DFT results

O in fcc Ir: grain-boundary diffusion, Σ9 (114)[1-10] symmetric tilt
functional: RPBE
remark: the same calculation in r2SCAN missed its lab check
oxygen interstitial migration energy in the [1-10] direction: 0.39 eV
oxygen interstitial migration energy in the [22-1] direction: 2.44 eV

bare ZnS(110) (zinc-blende phase), etch step *SH + *SH → *S + H2S(g) (H2S forming from SH and a neighbouring SH; once the site has reacted with 2 HBr), 1.22 nm² cell
functional: HSE06-D3(BJ)//r2SCAN+rVV10
remark: not checked against measurements; other bonds change too; the initial surface may have a lower form
ΔE to separated products, best site found: 0.79 eV

AlIr (Pm-3m), vacancy-assisted Mn migration, on Al's site, paired with a vacancy of Al
functional: r2SCAN
remark: not checked against measurements; the ideal crystal is unstable in this method; activation energies built on it missed their lab check
Em (3D): 3.01 eV
energy of the highest solute–vacancy exchange transition state above the lowest-energy solute–vacancy pair: 3.01 eV

α-quartz SiO2 (P3221), Ga on Si's site next to interstitial H, in its lowest form at each charge
functional: DD-r2SCAN
remark: the pair may not be bound; not checked against measurements
V_rel (q = -2, EF = VBM): 21.9 Å3
relaxation volume for q = -2, EF at the CBM: -19.4 Å3
strain derivative of the defect formation energy, dE_f/dε, for biaxial tension in the (001) plane, q = -2, EF at the VBM: -111 meV/%
minimum ∂E_form/∂ε over orientations, uniaxial tension along [100] with lateral relaxation, charge state -2, Fermi level at Ev: -62 meV/%
upper limit over orientations of the formation energy vs. tensile strain slope, uniaxial stress along [100], charge -2, Fermi energy at the valence band edge: -40 meV/%

fluorinated m-ZrO2(-111), F areal density 18.0 × 10¹⁴ cm⁻², reaction Zr* + 4 F* + 2 pyridine(g) → Zr vacancy + ZrF4(py)2(g) (py = pyridine) at a top Zr atom (originally bonded to 6 F; already out on the surface, 6.4 Å from its lattice site), in a rebuilt form of the surface, 1.33 nm² cell
functional: rev-vdW-DF2//r2SCAN+rVV10
remark: not checked against measurements; the surface has many rebuilt forms, and lower ones may exist; the surface is metastable, as it has a lower form
overall reaction energy per removed atom: 0.10 eV

wurtzite AlN (P63mc), S on N's site next to a vacancy of Al, charge 0, spin 1, about Cs symmetry, nucleus: N with 3 Al at 1.88 to 1.89 Å, with the most spin, mean of 2 alike
functional: HSE06
nitrogen-14 hyperfine interaction tensor eigenvalue closest to zero: -3.58 MHz
nitrogen-14 hyperfine interaction tensor eigenvalue with the middle absolute value: -3.74 MHz
principal ¹⁴N hyperfine coupling constant of largest magnitude: 52.6 MHz
core spin-polarisation contribution to the ¹⁴N Fermi contact term: -18.6 MHz

Hf diffusion along the Σ3 (111)[1-10] symmetric tilt grain boundary in fcc Cu
functional: PBEsol
remark: the same calculation in r2SCAN missed its lab check
Q along [1-10] (formation + migration): 1.71 eV
Q along [11-2] (formation + migration): 1.71 eV
activation energy in the easiest direction minus the bulk value: -0.03 eV
Ea,gb(min) − Ea,bulk + ΔE_seg: 0.01 eV

amorphous multicomponent oxide with In, Ga and Zn cations in a mole ratio of 5:1:6, O atom (bonded to 3 In and 1 Zn; 2.93 Å from the defect) at an O vacancy (charge +2; the missing O was bonded to 3 In; nearest metals In at 2.1 Å, In at 2.3 Å, In at 2.4 Å, In at 3.0 Å and In at 3.2 Å)
functional: LAK on r2SCAN geometries
remark: such values missed their lab check; a learned potential made the glass
¹⁷O quadrupole coupling constant (C_Q): -1.99 MHz

SrF2(111), reaction Sr* + 2 F* + 2 HNMe2(g) → Sr vacancy + Sr(NMe2)2(g) + 2 HF(g) at a top Sr atom (originally bonded to 7 F), 1.29 nm² cell
functional: RPBE//r2SCAN+rVV10
remark: r2SCAN+rVV10 missed its lab check on which materials etch
overall reaction energy per removed atom: 8.46 eV

Y substituting for Hf at the (100) twin boundary in monoclinic HfO2, charge -1, one solute atom per 1.10 nm²
functional: PBEsol
remark: not checked against measurements; no finite-size charge correction
E_seg at the most stable segregation site, relative to a substitutional site in bulk HfO2 (negative if bound): -0.05 eV

the reaction Ru(Me-amd)2(CO)2* → Ru(Me-amd)(CO)2* + Me-amd* on Ru(0001) precovered with 15.7 Zn per nm², 1.59 nm² cell, Me-amd: N,N'-dimethylacetamidinate
functional: rev-vdW-DF2
remark: this method missed its lab check on clean surfaces' barriers; the clean surface was searched harder than the layer; DFT didn't follow the whole path; it binds differently on the clean surface
difference in gas-referenced transition-state energy between the covered and clean surfaces (covered − clean): 4.35 eV

yttrium aluminum garnet (Al5Y3O12), Pd atom occupying an Al lattice site (Pd_Al), on the 16a site with 6 O neighbours at a mean 1.92 Å
functional: DD-RSH-CAM
remark: less sure for a partly filled d or f shell; the host's gap may be too wide
(2−/3−) CTL above the VBM: 7.26 eV
(2−/3−) CTL below the CBM: 0.82 eV

fcc-Ir(111)/melt-quenched-Ti3SiN4/fcc-Ir(111) stack with a barrier of about 10 Å, the lowest in energy of 3 small samples, listed from the bottom up, close-packed rows parallel, the two leads aligned
functional: PBEsol + SOC + Landauer transport
remark: the same calculation in r2SCAN missed its lab check on sharp joins of pure metals; a learned potential made the glass; the film has at least partly crystallized
area-normalized resistance: 9.86 fΩ m²
mean reflection coefficient for electrons: 94.7 %
Landauer–Büttiker conductance per unit area: 0.09604 ×10¹⁵ S/m²

added Co atom in a-ZrSiO4, mean over cells' lowest sites
functional: r2SCAN
remark: not checked against measurements; a learned potential made the glass
(3+/2+) CTL above the VBM: 0.40 eV
(2+/1+) CTL above the VBM: 2.74 eV

Mo(CH2CHCH2)Cp(CO)2 adsorbed on Mo(321) precovered with 1.8 (Cp) per nm², 1.67 nm² cell
functional: r2SCAN+rVV10//rev-vdW-DF2
remark: the same calculation in rev-vdW-DF2 missed its lab check on clean surfaces; an adsorbate's ring lies on the surface, and has nearly left its metal; it may split as it lands
binding energy to the surface (negative if bound): -5.87 eV

F diffusion along the coincidence interface of Rh(111) with N-terminated TiN(111), matched at 16:13 surface cells, rotated by 13.9°, TiN strained by -0.4% and -0.4%
functional: r2SCAN
remark: this method missed its lab check; an idealized interface; metastable, as the host can rebuild around the defect; some host atoms leave their sites in the lowest form
fluorine interstitial migration energy in the [-101] direction: 1.00 eV
fluorine interstitial migration energy in the [1-21] direction: 1.00 eV